DFT results

Task: estimate the rev-vdW-DF2 result for Na on 1L 1T-PtS2 (one adsorbed atom) (remark: the same calculation in r2SCAN+rVV10 missed its lab check on barriers).
Answer: hopping diffusion barrier in the easiest direction 0.080 eV